Calculated properties

formula & symmetry & method & density of states N(E) averaged over approximately E_F ± 0.2 eV [states/eV per atom] & Voigt–Reuss–Hill shear modulus [GPa] & VRH-averaged elastic modulus E [GPa] & Poisson's ratio (Voigt–Reuss–Hill average) & v_L (polycrystal) [km/s] & polycrystalline shear wave velocity [km/s] \\
\hline
TiAl2 & Cmmm & DFT (PBEsol) & 0.433 & 85.94 & 206.4 & 0.201 & 7.960 & 4.872 \\